Computed values

According to r2SCAN+U, Cu3O4 (Pm-3n) (remark: the magnetic order is undecided) has a net magnetic moment μ of 0.01 μB per atom.
At the DFT-r2SCAN level, Li5NbO4 (P2/c) shows a theoretical density of 3.66 g/cm³, an energy relative to competing phases of 141 meV/atom, a cohesive energy per atom of 4.66 eV atom⁻¹ and an electronic density of states at the Fermi level N(EF) of 0.04 per eV per atom.
At the r2SCANh level, CoAlO3 (R-3) shows a formation energy from the elements of -2.33 eV atom⁻¹.
According to DFT-r2SCAN, TiCo2Pt (P4/mmm) has an atomic volume of 12.9 Å³ per atom.
At the r2SCAN+rVV10 level, Cs8O(N3)3(SeO4)F (P1) shows a bulk modulus B0 of 14 GPa.
At the DFT-r2SCAN level, FePt2Cr2Te4 (P3m1) (remark: the magnetic order is undecided) shows a maximum local magnetic moment of 3.26 Bohr magnetons, a magnetisation μ0M of 0.15 T, a modulus of the electron spin polarization P(EF) of 51 % and a lowest energy among non-FM spin configurations, referenced to FM of -177 meV per magnetic atom.
At the r2SCAN+rVV10 level, GeIrF8 (P21212) shows a formation energy from the elements of -2.08 eV atom⁻¹.
According to DFT-r2SCAN, V5CoGa4 (P4/m) has a formation energy from the elements of -0.22 eV atom⁻¹.
At the DFT-r2SCAN level, Nb6VGe(312) (Pm-3) shows a surface energy per unit area of 2.43 J/m².
According to r2SCAN+rVV10, Ag5PO4 (P2) has a formation energy from the elements of -0.96 eV atom⁻¹.
According to DFT-r2SCAN, Sc3CoC4(100) (Immm) has a surface energy per unit area of 2.26 J/m².
According to r2SCAN+rVV10, MnAuNbS4 (P2/m) has a formation energy from the elements of -0.76 eV atom⁻¹.
According to PBEsol+DMFT at 600 K with a fixed double counting, paramagnetic, Ti2Fe2Ir2GaGe (P-4m2) (double counting: fixed, bands: pbesol, kelvin: 600) has a charge gap of the paramagnetic DMFT solution of 0.0 eV, a m*/m_band (DMFT) of 2.10, a γ per formula unit (DMFT) of 43.5 mJ/(mol K²), a largest PM-state long-lived site magnetic moment along one axis calculated with DMFT of 0.80 Bohr magnetons and a highest DMFT-calculated instantaneous local moment along the quantization axis of 1.82 Bohr magnetons.
According to DFT-HSE06, Tc2As3 (P-1) has a theoretical density of 8.71 g/cm³ and an energy relative to competing phases of -7 meV/atom.
At the r2SCAN+rVV10 level, Ag2ZnSnS3 (P4/nmm) shows a calculated band gap of 0.00 eV.
According to DFT-r2SCAN, La2Fe3Si4 (Cmcm) has a theoretical density of 5.79 g/cm³, an energy relative to competing phases of 18 meV/atom, a cohesive energy per atom of 5.03 eV atom⁻¹ and an electronic density of states at the Fermi level N(EF) of 0.48 per eV per atom.
According to r2SCAN+U, Li2MnGeO4 (Pmn21) has a theoretical density of 3.83 g/cm³ and an energy relative to competing phases of -29 meV/atom.
According to DFT-PBEsol, CrMn3Ga2 (P4mm) has a bulk modulus B0 of 209 GPa.
At the r2SCAN+rVV10 level, NdPd3H4 (I4/mmm) (remark: 4f moments left out) shows a net magnetic moment μ of 0.00 μB per atom.
At the DFT-r2SCAN level, MgSi2C2O (R3m) shows a net magnetic moment μ of 0.00 μB per atom.
At the DFT-r2SCAN level, Al7C (P-1) shows a formation energy from the elements of 0.01 eV atom⁻¹.
At the DFT-r2SCAN level, SrRu3O9 (P-3m1) shows a formation energy from the elements of -1.36 eV atom⁻¹.
According to rev-vdW-DF2, Hf25Te52 (P-3) has a net magnetic moment μ of 0.00 μB per atom.
At the DFT-r2SCAN level, Sc2TiAl (P63/mcm) shows an atomic volume of 20.0 Å³ per atom.